DFT results

| Crystal | Symmetry | Case | Method | Remark | Result |
|---|---|---|---|---|---|
| Ca₂S₃SeSn₂ | #139 | face: (0 0 1) | r²SCAN+rVV10 | - | share of the equilibrium shape on {001} 15 % |
| ZnTiN2 | Pm | (010) surface | r²SCAN+rVV10 | - | surface energy 1.81 J/m² |
| Al₂Be₃CdCu₂Hg₂Te₁₀(111) surface | #5 | - | r²SCAN+rVV10 | - | surface energy 0.52 J/m² |
| Nb-Zn-Ga-Al compound NbZnGaAl | #47 | - | DFT (r2SCAN) | - | density 6.95 g/cm³; energy above competing phases 94 meV/atom; cohesive energy 3.88 eV/atom; states at Fermi level 0.38 per eV per atom |
| Al₇Cr₇GeO₄₈Sb₈Tl | #5 | - | r²SCAN+U | the magnetic order is undecided | net magnetic moment 0.19 μB per atom |
| calcium magnesium cadmium sulfide (CaMgCd₂S₄) | #7 | - | hybrid DFT (HSE06) | - | calculated band gap 3.30 eV |
| Bi3Al3W2Se13 | P312 | no spin | HSE06+D3 | - | calculated band gap 1.12 eV |
| Ga₃Ge₃HNa₄O₁₃ | #161 | - | DFT (r2SCAN) | - | hole self-trapping energy 1.55 eV; depth of the self-trapped hole's level 3.07 eV |
| GeSnTe₂ | #160 | - | r²SCAN+rVV10 | - | calculated least direct gap 0.60 eV |
| B₅C₆N₅ | #187 | - | HSE06 with spin-orbit coupling | - | calculated band gap 0.00 eV |
| magnesium mercury technetium telluride (Mg₈Hg₇TcTe₁₆) | #160 | - | r²SCAN+rVV10 | - | net magnetic moment 0.00 μB per atom |
| O₄₇Sb₃₂Te | #1 | - | r²SCANh | - | volume 18.3 Å³ per atom |
| CaC3H3Br2 | P-3 | - | hybrid DFT (HSE06) | - | calculated least direct gap 3.09 eV; calculated band gap with spin-orbit coupling 3.08 eV |
| magnesium zinc telluride (MgZn₄Te₅) | #156 | - | r²SCAN+rVV10 | - | bulk modulus 49 GPa |
| BiCd₆Mg₆P₂₃Sn₁₂ | #1 | - | HSEsol | - | calculated band gap with spin-orbit coupling 1.37 eV |
| MgNiIr4Zn2 | Pmm2 | - | DFT (r2SCAN) | - | calculated band gap 0.00 eV |